1. ZnBe2BaB2O6F2 (No. 147): B3LYP calculated max. energy gap near E$_{F}$ 7.460 eV, calculated energy separation between the highest filled and lowest empty states 7.460 eV
2. Sr$_{2}$CaPbS$_{4}$ (P2/m, No. 10), neutral vacant S site (next to 1 Ca, 2 Pb and 3 Sr), 32 atoms per supercell: HSE06 calculated max. energy gap near E$_{F}$ 1.608 eV, calculated energy separation between the highest filled and lowest empty states 1.608 eV